Computed values

Sr2CoGaO5 (Cc) by r2SCAN+U => max. atomic moment 2.84 Bohr magnetons, saturation magnetization 0.00 T